| Crystal | System | Functional | Remark | BDE at 0 K [eV] |
|---|---|---|---|---|
| gas-phase dissociation Cu(dmap) → Cu + dmap | dmap: 1-dimethylamino-2-propoxo | ωB97M-V//ωB97X-D3(BJ) | not checked against measurements | 3.12 |